Computed values

scheelite strontium tungsten oxide, at 2.5 GPa
functional: HSE06@PBE
calculated energy gap: 6.3 eV